Crystal  Space group  System  Theory  Remark  Result
WO3  P4/nmm  Mo substituting for W, under -1% of biaxial strain in the (001) plane, 1 in 8  GGA-PBE  doubtful: it includes the strain energy of another functional's geometry  energy of substitution 0.8 eV
IrNi₃Si₄  Pm  aluminum substituting for silicon (AlSi) (site 2 of 4), 6.25% Al-doped  GGA-PBEsol  -  unit-cell edge length a 5.217 Å; unit-cell parameter b 3.335 Å; lattice parameter c 5.758 Å; mean dopant-site bond length (CN = 8) 2.505 Å; volumetric strain based on volume per atom 0.333 %
VTi₃O₈  Cm  -  LDA  -  net spin moment 0.1 Bohr magnetons per atom
CuS₂ (copper disulphide)  Pa3̄  neutral interstitial sulfur (Sᵢ), 24-atom simulation cell  r²SCAN  -  density of states within about 0.4 eV of the Fermi energy 0.414 states/eV per atom
AlN (aluminium nitride)  F4̄3m  (110) slab, 6.2 Å thick film  RPBE  -  E_surf 2.3 J/m2
NbTi₂Hf₂N₅ (010) surface  Imm2  8.8 Å thick film  GGA-PBEsol  doubtful  density of states within about 0.2 eV of the Fermi energy 0.368 states/eV per atom
Zr3Si2  -  (100) film, about 11 Å thick, with As for the outermost Si  GGA-PBE  -  density of states within about 0.2 eV of the Fermi energy 1.002 states/eV per atom
AlGa₄InN₆  P3m1  carbon substituting for nitrogen (CN) (site 5 of 6), substitution level 1/24  GGA-PBE  doubtful  total magnetic moment per cell 0.234 μB; maximum atom-resolved spin moment 0.072 μB
Na₂KCsSe₂  P4̄m2  -  PET-OMAD-S (machine-learned potential)  -  max. Γ phonon freq. (computed cell) 156.8 1/cm
CuAgI₂  P2₁/m  two-dimensional (2D) nanosheet, N = 2 layers  PBE+D3(BJ)  -  cleavage energy Ecl 0.3 J/m2
Mo₂WCrO₁₂  P4  -  GGA-PBEsol  -  formation energy per atom -1.9 eV per atom
Ga2AlN3  I-4m2  Mg substituting for Al, 1 in 5  GGA-PBEsol  -  energy of substitution 3.1 eV